Computed values

CoZnTe₂ (space group P-3m1), (10-10) facet, film thickness 10.9 Å by PBEsol -> workfunction 4.7 eV